Computed values

| crystal | theory | remark | migration barrier of the pair of substitutional Ge and a vacancy on Mo sites [eV] |
|---|---|---|---|
| Ge in bcc Mo (lattice diffusion) | DFT-PBEsol | the same calculation in r2SCAN missed its lab check | 1.40 |